Calculations on the elementary step B2* → 2B* on the Ru(10-15) surface with RPBE//rev-vdW-DF2 yield a transition-state energy relative to the adsorbed reactant of 0.34 eV.
Calculations on the etch reaction YF3(s) + 2 HNMe2(g) → YF(NMe2)2(g) + 2 HF(g) of YF₃ (bulk) (space group Pnma) with HSE06-D3(BJ)//r²SCAN+rVV10 (remark: only r2SCAN+rVV10 has a lab check's verdict) yield a ΔE_rxn per atom removed (overall reaction) of 7.22 eV.
Calculations on the electron-attachment-induced cleavage of vapor-phase SbI₃ into neutral SbI₂ and the atomic iodine anion with PBE0-D3(BJ)//ωB97X-D3(BJ) (remark: not checked against measurements) yield a thermochemical threshold at 0 K of -0.87 eV.
Calculations on the aqueous reaction H2O2 + SiH(GeH3)3 → H2O + Si(OH)(GeH3)3 (undissociated molecules at 1 mol/L in pure water, no explicit solvent) with DLPNO-CCSD(T)/CBS//B3LYP-D4 plus ωB97M-V/SMD solvation (remark: checked against only a few measurements) yield a Gibbs free energy of reaction at 25 °C of -407.9 kJ/mol.
With r²SCAN with semicore states, we obtain for a Zn atom (bonded to 4 O at 1.95 to 2.01 Å) in amorphous In-Zn oxide (In:Zn = 1:5) (defect-free, quenched sample 2) (remark: such values missed their lab check; a learned potential made the glass; the sign means little, as η is near 1) a nuclear quadrupole coupling constant C_Q of ⁶⁷Zn of -18.2 MHz.
Calculations on Nᵢ in OsAl (space group Pm-3m) (lowest-energy site, N coordinated by 2 Al and 4 Os) with r²SCAN yield a N vibrational energy ħω (lowest of three modes, frozen host lattice) of 62 meV, a N vibrational energy ħω (middle of three modes, frozen host lattice) of 62 meV and an energy of the highest of the three local vibrational modes of N in a frozen host lattice of 92 meV.
Calculations on gaseous Co(acac) (name: (acetylacetonato)cobalt) with B2GP-PLYP-D3(BJ)//ωB97X-D3(BJ) (remark: not checked against measurements; spin-contaminated; an electronic state is unsure) yield an IE_v of 6.32 eV, an IP_ad of 6.15 eV, a vertical electron affinity of 0.26 eV and an adiabatic electron affinity (AEA) of 0.61 eV.
With r²SCAN+rVV10, we obtain for a free-standing (110) slab of monoclinic (P21/c) Hf₀.₅Zr₀.₅O₂ with 8 cation layers (interleaved Hf and Zr planes, top and bottom surfaces each with 5 H₂O adsorbed per 38 Å² cell) (remark: not checked against measurements) a tensile (+) or compressive (−) surface stress along the cell's 5.27 Å axis of 0.04 N/m, a surface stress component perpendicular to the 5.27 Å axis (positive in tension) of -0.32 N/m and an absolute in-plane shear surface stress parallel to the 5.27 Å cell edge of 0.33 N/m.
Calculations on CCN* → C2* + N* on the Al-terminated Al₃Ti(110) surface with optB88-vdW//rev-vdW-DF2 (remark: the same calculation in rev-vdW-DF2 missed its lab check) yield a transition-state energy relative to the adsorbed reactant of 1.42 eV.
With DD-RSH-CAM, we obtain for interstitial As in tetragonal BaTiO3 (space group P4mm) (remark: the perfect host is probably unstable at 0 K; this charge state isn't settled) a nearest-neighbour distance d_NN of As (neighbour: O), charge +5 of 1.71 angstrom, a nearest-neighbour distance d_NN of As (neighbour: O), charge +4 of 1.78 angstrom, a nearest-neighbour distance d_NN of As (neighbour: O), charge +3 of 1.87 angstrom and a nearest-neighbour distance d_NN of As (neighbour: O), charge -1 of 1.75 angstrom.
Calculations on Li₂Rh₃B₂ (space group Pbam) (r2SCAN-relaxed structure, c < a < b) with r²SCAN + SOC + Boltzmann transport with a constant relaxation time (remark: the same calculation in r2SCAN missed its lab check on Hall coefficients for a constant mean free path; the mean Hall coefficient's sign depends on the scattering that is assumed) yield a 295 K ordinary Hall coeff. (low field, B along a, − for electrons, + for holes) of 5.63 ×10⁻¹⁰ m³/C, an ordinary low-field Hall coefficient R_H for B ∥ b at 295 K (negative for electrons) of 3.82 ×10⁻¹⁰ m³/C, an ordinary weak-field Hall coefficient at 295 K with the field along the c axis (negative for electron-like carriers) of -10.6 ×10⁻¹⁰ m³/C and an ordinary R_H at 295 K (low-field limit, directional average, negative if electron-like) of -0.370 ×10⁻¹⁰ m³/C.
With HSE06-D3(BJ)//r²SCAN+rVV10, we obtain for the reaction SiCl2(g) + H* → SiHCl2* (insertion in a surface bond) at a surface Ge atom on H-covered Ge(110) (slab model with a 1.36 nm² lateral cell) (remark: not checked against measurements) a precursor-state adsorption energy before reaction (negative = bound) of -0.76 eV and an energy change on going from the separated reactants to the product of -2.21 eV.
With PBE0-D3(BJ)/SMD//B3LYP-D4, we obtain for NH₃-assisted hydrolysis of the Hf–O bond in the HfO₂ cluster model Hf(OH)₃-OHf(OH)₃ in aqueous solution (microsolvated by 3 additional H2O, c(etchant) = 1 mol/L, bond hydrolysis) (remark: this method missed its lab check; the change with temperature is unreliable; the metal has fewer neighbors than in many solids, so may react far more easily than its film; the metal may hold too few waters; ωB97M-V's barriers on metals are below measured ones; forms with a further bridge, which can be much lower, were left out) a log10 of the pseudo-first-order Eyring rate constant per bond in s⁻¹ at 80 °C and 1 mol/L etchant of 5.0.
Calculations on a nearest-neighbor F(O)–F(O) pair in alpha-quartz SiO₂ (charge 0, atom: F with 1 Si at 1.60 Å, part of the defect) with r²SCAN ΔSCF (remark: such values missed their lab check, which had only other elements) yield a F 1s core-level binding energy shift relative to substitutional F on the O site in charge state +1 of -4.51 eV, an initial-state F 1s binding-energy shift with respect to the F_O defect with charge +1 of -4.39 eV and a core-hole screening contribution to the F 1s binding-energy shift with respect to substitutional F_O with charge +1 of -0.12 eV.
Calculations on a Ga atom (bonded to 4 O; 3.41 Å from the defect) at an O vacancy (charge 0; the missing O was bonded to 1 In, 1 Ga and 2 Zn; nearest metals Ga at 1.7 Å, In at 1.8 Å, Zn at 2.5 Å, Zn at 2.6 Å and Ga at 3.4 Å) in amorphous InGaZnO4 (cooled at 270 K/ps) with r²SCAN (remark: such values missed their lab check; a learned potential made the glass) yield a ⁷¹Ga quadrupole coupling constant (C_Q) of -9.8 MHz and a quadrupolar asymmetry of 0.76.
Calculations on an In atom (bonded to 6 O at 2.06 to 2.34 Å) in amorphous In-Ga-Zn oxide (In:Ga:Zn = 4:1:1) (defect-free, quenched sample 3) with HSE06 on r²SCAN geometries (remark: such values missed their lab check, which had only other elements; a learned potential made the glass) yield a ¹¹⁵In quadrupolar coupling constant C_Q of 280 MHz.
With r²SCAN+rVV10//rev-vdW-DF2, we obtain for surface decomposition of SiH₂OH* to SiHOH* + H* on the Si termination of tetragonal-phase MoSi₂(112) (remark: not checked against measurements) an energy of reaction with all species adsorbed separately of -0.28 eV.
Calculations on the 3C polytype of SiC (F-43m) in which nitrogen substitutes for 1.56% of the silicon atoms (7.6×10²⁰ dopants per cm³) (periodic impurity array (q = 0), undoped r2SCAN latt. params., site sym. 3m, w/o SOC) with r²SCAN (remark: not checked against measurements) yield a doping-induced shift of the lowest level of the split valence band edge (minority spin) of -0.195 eV, a lowest E_v sublevel spectral weight (minority spin) of 18 %, a ΔE on doping, 2nd-lowest split VBM level (minority spin) of -0.004 eV, a spectral weight of the second-lowest minority-spin level derived from the valence-band edge of 65 %, a shift on doping of the third-lowest level into which the valence band edge splits (minority spin) of 0.535 eV and a spectral weight of the third-lowest level into which the valence band edge splits (minority spin) of 14 %.
Calculations on BaZn₂Si₂ (space group I4/mmm) (r2SCAN-relaxed structure) with GGA-PBEsol yield a ρ₀λ product along a (constant mean free path approximation) of 23.6 ×10⁻¹⁶ Ω m², a product of bulk resistivity and electron mean free path for current along c, with constant mean free path of 35.6 ×10⁻¹⁶ Ω m² and a resistivity × mean free path (constant MFP, based on direction-averaged conductivity) of 26.6 ×10⁻¹⁶ Ω m².
Calculations on the perfect dislocation of 60° character in GaAs (space group F-43m) (Burgers vector 1/2⟨110⟩, line along ⟨110⟩, glide plane (111), core structure: Ga core: glide set, with a 5/7 ring and a single period; As core: glide set, with a 5/7 ring and its core atoms paired along the line, dipole array with cores 20 Å apart) with r²SCAN (remark: this method missed its lab check) yield a core energy relative to the lowest-energy core structure in r2SCAN, average of the As and Ga cores of 0.024 eV/Å.
Calculations on CH₃NHCCH(ads) → CH₃NCCH(ads) + H(ads) on CoAl(110) with mixed Al/Co termination with optB88-vdW//rev-vdW-DF2 (remark: the same calculation in rev-vdW-DF2 missed its lab check) yield a transition-state energy relative to the adsorbed reactant of 0.85 eV and a transition-state level on the energy profile, with the gas-phase reactant as zero of -2.33 eV.
Calculations on AlMe3 adsorbed on bare cubic TaN(100), distorted (not dissociated, surface concentration 0.65E14 cm-2) with r²SCAN+rVV10 (remark: the thin slab distorts; the surface is metastable, as it has a lower form) yield a shortest interfacial C-Ta bond, adsorbate C to substrate Ta of 2.53 angstrom, a shortest interfacial H-Ta bond, adsorbate H to substrate Ta of 2.28 angstrom, a shortest interfacial Al-N bond, adsorbate Al to substrate N of 1.91 angstrom and a largest change in Al–C bond distance upon adsorption of 0.083 angstrom.
With HISS + transition-state theory with a kT/h prefactor, we obtain for a Ge dangling bond (backed by two Ge and one O) near the interface of Al2O3 on Ge(001) (0.9 Å into the Ge from interface 1, the upper (001) face of Ge against Al2O3, total charge 0, reaction: Ge• + H2 → Ge-H + H) (remark: one path at one site in one model; the released atom ends up bonded, not free; not checked against measurements) a log10 of the ZPE-corrected forward rate constant in s⁻¹ at 125 °C of 3.4 and a log10 of the ZPE-corrected forward rate constant in s⁻¹ at 400 °C of 7.5.
Calculations on the gas-phase ligand-exchange reaction ZrF₄ + SiH₃N(CH₃)₂ → Zr(N(CH₃)₂)F₃ + SiH₃F with PW6B95-D3(BJ)//ωB97X-D3(BJ) (remark: not checked against measurements) yield a ΔH of reaction at 298 K of 19.2 kJ/mol.